Simulation summary

SevenNet-0+D3(BJ) (machine-learned potential) gives chlorine [Fmmm, #69] (at 2 GPa) (remark: doubtful: it relaxed to a cell whose proportions differ from the given one's by over 8%) a lowest optical phonon at the zone centre (negative if imaginary) of -81.75 cm⁻¹.
r²SCAN predicts that SrAlO3 [Pm-3m, #221] (+4.5% shear strain between [110] and [001]) has a lowest optical phonon at the zone centre (negative if imaginary) of 186.2 cm⁻¹.
r²SCAN+D3(BJ) gives Zr3S4Te2 [P3m1, #156] a lowest optical phonon at the zone centre (negative if imaginary) of 20.45 cm⁻¹.
MACE-MPA-0 (machine-learned potential) predicts that BaNiBiO6 [P312, #149] (on the lattice of BaPtBiO6) has a lowest optical phonon at the zone centre (negative if imaginary) of 56.55 cm⁻¹.
PBEsol predicts that In4NPAs2 [Amm2, #38] has a lowest optical phonon at the zone centre (negative if imaginary) of 43.09 cm⁻¹.
HSE06 predicts that Cu2IrZn [P4/mmm, #123] has a lowest optical phonon at the zone centre (negative if imaginary) of 139.9 cm⁻¹.
MACE-MPA-0 (machine-learned potential) gives stannite-type Cu2HgSnS4 (-2.4% uniaxial strain along [100], other dimensions held) a lowest optical phonon at the zone centre (negative if imaginary) of 42.27 cm⁻¹.
PET-OMat-S (machine-learned potential) gives beta-NiMn (+3% uniaxial strain along [001]) a lowest optical phonon at the zone centre (negative if imaginary) of 239.5 cm⁻¹.
LDA predicts that NiSn2 [Fm-3m, #225] has a lowest optical phonon at the zone centre (negative if imaginary) of 157.2 cm⁻¹.
PBEsol gives Mg2SnGeAs4 [I-4, #82] a lowest optical phonon at the zone centre (negative if imaginary) of 59.38 cm⁻¹.
PBEsol gives In6AlAs6Sb [R3m, #160] a lowest optical phonon at the zone centre (negative if imaginary) of 23.28 cm⁻¹.
HSE06 gives Sc2NbSi2 [P4/mbm, #127] a lowest optical phonon at the zone centre (negative if imaginary) of 148.3 cm⁻¹.